DFT results

At the r2SCAN+rVV10 level, the band of the rock of CH3 bonded to Si (mixed with the antisymmetric Si-C stretch of CH3 bonded to Si; the 2nd highest in wavenumber of 3 such; 2 modes per cell) at the reacting site before the step O-SiMe3* + GaMe3 → O-GaMe2* + SiMe4 (earlier: SiMe3(NMe2) binds at O-H and loses NMe2 as HNMe2) on OH-terminated α-cristobalite SiO₂(101) with 4.9 single Si-OH groups per nm² (supercell cross-section 1.6 nm²) (remark: not checked against measurements) shows an out-of-plane IR intensity per cell of 0.0 km/mol.

According to rev-vdW-DF2, the band of the bend of OH bonded to Ga (2 modes per cell) at the reacting site before the step O-H* + O-SiH2(NHtBu)* → (O)2SiH2* + tBuNH2 (earlier: SiH2(NHtBu)2 binds at O-H and loses NHtBu as tBuNH2) on amorphous InGaZnO4 with 6.9 OH per nm² (1.2 nm² cell) (remark: not checked against measurements; one small patch, and a learned potential made the glass) has an out-of-plane IR intensity per cell of 5.3 km/mol.

At the r2SCAN+rVV10 level, the band of the bend of OH bonded to two Al (mixed with the Mo-O stretch of O bonded to Al and Mo; the 2nd highest in wavenumber of 4 such; one mode per cell) at the reacting site after the step O-H* + MoCl5 → O-MoCl4* + HCl on hydroxylated α-Al₂O₃(0001) surface with 15.3 bridging OH groups per nm² (supercell cross-section 1.4 nm²) (remark: not checked against measurements; the product may have lower forms) shows an out-of-plane IR intensity per cell of 41 km/mol.

At the rev-vdW-DF2 level, the band of the antisymmetric C-H stretch of CH3 bonded to C (12 modes per cell) at the reacting site after the step N-H* + Mo(NtBu)2(NMe2)2 → N-Mo(NtBu)2(NMe2)* + HNMe2 on β-Si3N4(0001) with 6.0 NH2 and 6.0 NH per nm² (1.5 nm² cell) (remark: not checked against measurements; the product may have lower forms) shows an out-of-plane IR intensity per cell of 46 km/mol.

According to r2SCAN+rVV10, the band of the antisymmetric C-H stretch of CH3 bonded to Ge (2 modes per cell) at the reacting site after the step SiH3CH3(g) → SiH3* + CH3* (at neighbouring atoms of two dimers in one row (bare Ge and bare Ge)) on H/Si(001)-(2×1) (fully covered apart from the reacting sites) (supercell cross-section 2.4 nm²) (remark: not checked against measurements; the product may have lower forms) has an out-of-plane IR intensity per cell of 0.4 km/mol.

According to PBEsol, the band of the skeletal bend at C bonded to O and Ru (mixed with the skeletal bend at Ru bonded to C and 9 Ru; 4 modes per cell) at the reacting site after the step W(CO)5* → W(CO)4* + CO* (earlier: W(CO)6 dissociates at its bond to CO) on bare Ru(0001) (1.0 nm² cell) (remark: not checked against measurements; the product may have lower forms) has an out-of-plane IR intensity per cell of 0.1 km/mol.

According to rev-vdW-DF2, the band of the symmetric Mo-O stretch of O bonded to Ga and Mo (mixed with the Ga-O stretch of O bonded to Ga and Mo; one mode per cell) at the reacting site after the step MoO2Cl2 → MoO2Cl* + Cl* on clean β-Ga₂O₃(010) surface (supercell cross-section 1.4 nm²) (remark: not checked against measurements; other bonds also changed, which the equation doesn't show; the product may have lower forms) has an out-of-plane IR intensity per cell of 53 km/mol.

According to PBEsol, the band of the rock of CH3 bonded to Si (the highest in wavenumber of 3 such; 3 modes per cell) at the reacting site after the step O-H* + SiMe3(NMe2) → O-SiMe3* + HNMe2 on amorphous HfO₂ with 6.7 OH/nm² (supercell cross-section 1.2 nm²) (remark: not checked against measurements; one small patch, and a learned potential made the glass; the product may have lower forms; rough, from few k-points) has an IR band intensity per simulation cell (sum over both field directions parallel to the surface) of 210 km/mol.

At the PBEsol level, the band of the Zr-O stretch of O bonded to Mo and Zr (one mode per cell) at the reacting site after the step O-H* + MoO2Cl2 → O-MoO2Cl* + HCl on hydroxylated monoclinic ZrO2(001), with 7.5 bridging OH per nm² (1.1 nm² cell) (remark: not checked against measurements; the product may have lower forms; less sure, as it couples to atoms that were held) shows an out-of-plane IR intensity per cell of 2.1 km/mol.